Simulation summary

With HSE06, we obtain for fluorite-type CoSi2 [Fm-3m, cubic] (under biaxial strain of +1% in the (110) plane) a calculated energy band gap of 0.00 eV.

With SOGGA11, we obtain for ordered Cd0.75Zn0.25O [Pm, monoclinic] (shear strain of +5.4% between the [001] and [010] directions) an E_strain of 2.116 meV atom⁻¹ and a shear stress component of 0.784 GPa.

With r²SCAN, we obtain for AlNi2AgO4 [I-42m, tetragonal] a mass density of 5.646 g/cc, a mean nearest-neighbour distance of 1.886 Å, a lattice parameter a of 4.883 Å, a c-axis lattice parameter of 7.801 Å and a mean Ni-site bond distance (CN = 4) of 1.957 Å.

Calculations on Al4Ga3P6As [R3m, rhombohedral] with r²SCAN yield a cell volume per atom of 20.8 Å³/atom.

With PET-MAD-S 1.6 (machine-learned potential), we obtain for AlHf2Si2 [Immm, orthorhombic] (under biaxial strain of -1.6% in the (010) plane) a cell volume per atom of 16.2 Å³/atom.

Calculations on CuCo2Nb [Fm-3m, cubic] (under biaxial strain of +1.5% in the (001) plane) with PBEsol yield a lowest optical-branch frequency at the BZ center (negative for an imaginary mode) of 202.6 cm-1.

With r²SCAN, we obtain for NiRbPF6 [P3, trigonal] a total magnetic moment per atom of 0.22 μB per atom.

Calculations on NbNa2RbO4 [I-42m, tetragonal] with LDA yield a calculated energy band gap of 4.00 eV.

Calculations on AlCuSe2 [Pm, monoclinic] (external pressure of 0.5 GPa) with MACE-MPA-0+D3(BJ) (machine-learned potential) yield a lowest optical-branch frequency at the BZ center (negative for an imaginary mode) of 62.56 cm-1.

With optB88-vdW, we obtain for CdZnGeSe4 [I-4] (remark: doubtful) a harmonic mean of the directional hole effective masses of 0.278 m₀.

With LDA+SOC, we obtain for ordered Sn0.25Si0.75 [P-6m2, hexagonal] (cell parameters taken from GeSi3) an electronic density of states near the Fermi level (within about 0.2 eV) of 0.129 states/eV per atom.

Calculations on MgSiO3 post-perovskite [Cmcm, orthorhombic] with HSE06 yield a calculated E_g^dir of 7.019 eV. As measured, MgSiO3 (enstatite, Pbca) has a band gap of 8.8 eV (300 K, normal-incidence specular reflectance).

Calculations on In5NP4 [R3m, rhombohedral] with AM05 yield a calculated energy band gap of 0.00 eV.

Calculations on Pt4S3O [I-42m, tetragonal] with PET-OMAD-S (machine-learned potential) yield a bulk modulus B_0 of 141 GPa.

With r²SCAN+D4, we obtain for CdBaOSe [P63mc, hexagonal] a harmonic mean of the directional hole effective masses of 0.478 m₀.

With PBEsol, we obtain for AuNbTaHf [F-43m, cubic] (remark: without LO-TO splitting) a top zone-centre optical mode of 202 cm-1.

With WC, we obtain for AlGa2BP4 [P3m1, trigonal] a calculated E_g^dir of 0.654 eV.

Calculations on La2RbCsO4 [P-6m2, hexagonal] (under biaxial strain of +3% in the (0001) plane) with PBEsol yield a lowest optical-branch frequency at the BZ center (negative for an imaginary mode) of 32.63 cm-1, an average high-frequency dielectric constant of 4.056, an isotropically averaged refractive index n(λ → ∞) of 2.014 and a refractive index difference n_e − n_o of -0.141.

With PBEsol, we obtain for HfO2 [P42/nmc, tetragonal] (under biaxial strain of +1.5% in the (110) plane) an E_strain of 6.033 meV atom⁻¹ and an avg. in-plane stress (+ = tension) of 6.111 GPa.

With r²SCAN, we obtain for Mg2PN3 [Cmc21] a lowest optical-branch frequency at the BZ center (negative for an imaginary mode) of 241.3 cm-1, an average high-frequency dielectric constant of 3.970 and an isotropically averaged refractive index n(λ → ∞) of 1.992.

With r²SCAN, we obtain for AlGa3PAs3 [Pmm2, orthorhombic] (+3% (001) biaxial strain, out-of-plane dimension fixed) (remark: without LO-TO splitting) a top zone-centre optical mode of 390 cm-1.

With PET-MAD-S 1.6 (machine-learned potential), we obtain for Al2RuTi [F-43m, cubic] an enthalpy of formation of -0.63 eV per atom.

With HSE06, we obtain for ReSSe [F-43m, cubic] a cell volume per atom of 18.7 Å³/atom.

With HSE06, we obtain for YCsS2 [R-3m, rhombohedral] a calculated energy band gap of 3.11 eV.

Calculations on InTlThF6 [P-6, hexagonal] (+3% (0001) biaxial strain, out-of-plane dimension fixed) with HSE06 yield a lowest optical-branch frequency at the BZ center (negative for an imaginary mode) of -37.68 cm-1.

With WC, we obtain for Pd2Nb [C2/m, monoclinic] an electronic density of states near the Fermi level (within about 0.4 eV) of 0.645 states/eV per atom.

With SevenNet-0 (machine-learned potential), we obtain for ZnPt2Ba2 [R-3m, rhombohedral] an elastic stiffness constant C11 of 71.52 GPa, an elastic stiffness constant C12 of 35.00 GPa, an elastic stiffness constant C13 of 0.01 GPa, an elastic stiffness constant C33 of 0.02 GPa and an elastic stiffness constant C44 of 0.00 GPa.

Calculations on AlIrHfMg [F-43m, cubic] with TM yield a harmonic mean of the directional hole effective masses of 0.643 m₀.

With r²SCAN, we obtain for Si4GeSn3 [Cm] (remark: without LO-TO splitting) a top zone-centre optical mode of 418 cm-1.

Calculations on Cd2RaP2 [P-3m1, trigonal] with PET-MAD-S 1.6 (machine-learned potential) yield a bulk modulus B_0 of 50 GPa.

With HSE06+D3(BJ), we obtain for Ti3Te4S2 [P1, triclinic] (remark: doubtful: the cell and its end members may not have kept one structure) an enthalpy of mixing ΔH_mix from the R3m end members TiTe2 and TiS2 of 9.845 meV atom⁻¹.

Calculations on orthorhombic YLaO3 [Pnma, orthorhombic] (under biaxial strain of +2.4% in the (001) plane) with PET-OMAD-S (machine-learned potential) yield a cell volume per atom of 15.6 Å³/atom.